1. rutile TiO₂ [P4₂/mnm, #136], vanadium-on-Ti substitution, charge 0, spin 1/2, about C2v symmetry, nucleus: V with 6 O at 1.73 to 2.16 Å, part of the defect and with the most spin: HSE06 (remark: transition-metal guests' couplings missed their lab check; its structure isn't quite that of the measured centre; the orbital term is left out, and may be large) smallest-magnitude principal value of the ⁵¹V hyperfine tensor 20.3 MHz, middle ⁵¹V HFC tensor eigenvalue (sorted by absolute value) -23.6 MHz, principal ⁵¹V hyperfine coupling constant of largest magnitude -330 MHz, core spin-polarization contribution to A_iso(⁵¹V) -251 MHz